With HSE06 on r2SCAN geometries, we obtain for 4H-SiC (P63mc) doped with 7.6×10²⁰ cm⁻³ Bi (1.56% of the C sublattice) (periodic supercell, dopant charge state q = 0, h site next to 4 Si, undoped r2SCAN cell parameters, site point group 3m, SOC not included) (remark: not checked against measurements; another form is close in energy, and other methods may prefer it; one dopant per cell can't show mixed charge states) a number of free electrons per dopant of 1. Calculations on InAlP2 (P-4m2) with S on 3.12% of the P sites (6.8×10²⁰ cm⁻³) (ordered alloy, periodic array of neutral dopants, at the undoped r2SCAN lattice, no spin-orbit coupling) with TASK on r2SCAN geometries (remark: not checked against measurements) yield a number of free electrons per dopant of 1. With LAK on r2SCAN geometries, we obtain for Cl-doped ZnSe (F-43m, 6.9×10²⁰ cm⁻³, 3.12% of Se sites substituted) (non-SOC calculation, ordered array of neutral impurities, host at its undoped r2SCAN lattice constants) (remark: not checked against measurements) a number of free electrons per dopant of 1. With r2SCAN, we obtain for heavily doped InGaZnO₄ (R3m) in which 1.4×10²¹ tantalum atoms per cm³ replace 11.1% of the zinc atoms (ordered uncharged dopants of point symmetry m, crystal with separate gallium and zinc layers, r2SCAN-optimized lattice of the undoped material, spin-orbit effects ignored) (remark: not checked against measurements; another form is close in energy, and other methods may prefer it; one dopant per cell can't show mixed charge states) a number of free electrons per dopant of 2. With LAK on r2SCAN geometries, we obtain for α-Ga₂O₃ (R-3c) with Ce at 6.25% of the Ga positions and a dopant density of 2.6 × 10²¹ /cm³ (non-SOC calculation, ordered array of neutral impurities, host at its undoped r2SCAN lattice constants) (remark: not checked against measurements; one dopant per cell can't show mixed charge states; dopant states pin the Fermi level, so the carrier count is an estimate) a number of free electrons per dopant of 0.02. Calculations on Cl-doped CdTe (F-43m, 9.0×10²⁰ cm⁻³, 6.25% of Te sites substituted) (neutral dopants in a periodic supercell, lattice constants fixed at the undoped r2SCAN+rVV10 values, without SOC) with LAK on r2SCAN geometries (remark: not checked against measurements) yield a number of free electrons per dopant of 1. With LAK on r2SCAN geometries, we obtain for cubic SrTiO₃ (Pm-3m) doped with F on 1.23% of the O sites (6.2×10²⁰ cm⁻³) (non-SOC calculation, ordered array of neutral impurities, host at its undoped r2SCAN lattice constants) (remark: not checked against measurements; forms that distort the whole host were lower) a number of free electrons per dopant of 1. With r2SCAN, we obtain for Zn₂SnO₄ (P₄₁₂₂) with W replacing 6.25% of the Zn atoms, i.e. 1.5×10²¹ W atoms per cm³ (ordered array of neutral impurities, 6 nearest-neighbor O, pure host's r2SCAN lattice, local symmetry 2, spin-orbit coupling neglected) (remark: not checked against measurements; one dopant per cell can't show mixed charge states) a number of free electrons per dopant of 1. With LAK on r2SCAN geometries, we obtain for heavily doped InGaZnO₄ (R3m) in which 1.4×10²¹ lanthanum atoms per cm³ replace 11.1% of the zinc atoms (Ga and Zn ordered into separate layers, periodic impurities in the neutral charge state, lattice vectors from r2SCAN before doping, SOC off) (remark: not checked against measurements) a number of free electrons per dopant of 1. Calculations on crystalline InGaZnO₄ (R3m) containing 7.7×10²⁰ cm⁻³ of substitutional Nb on 6.25% of the In positions (Ga and Zn each in their own layers, supercell of neutral dopants, lattice constants from undoped r2SCAN, 3m dopant site, SOC not included) with LAK on r2SCAN geometries (remark: not checked against measurements; another form is close in energy, and other methods may prefer it; one dopant per cell can't show mixed charge states) yield a number of free electrons per dopant of 1. Calculations on MgZnO₂ in space group Pmc2₁ doped to 1.3×10²¹ cm⁻³ with Sb on the Zn sublattice (6.25% of sites) (long-range-ordered alloy, q = 0 dopant with periodic images, r2SCAN lattice of the undoped host, site point group m, no SOC) with HSE06 on r2SCAN geometries (remark: not checked against measurements; another form is close in energy, and other methods may prefer it; one dopant per cell can't show mixed charge states) yield a number of free electrons per dopant of 1. Calculations on GaN:Zr (P63mc, [Zr] = 2.7×10²¹ cm⁻³, 6.25% of Ga sites) (non-SOC calculation, ordered array of neutral impurities, host at its undoped r2SCAN lattice constants) with TASK on r2SCAN geometries (remark: not checked against measurements; one dopant per cell can't show mixed charge states; dopant states pin the Fermi level, so the carrier count is an estimate) yield a number of free electrons per dopant of 0.58.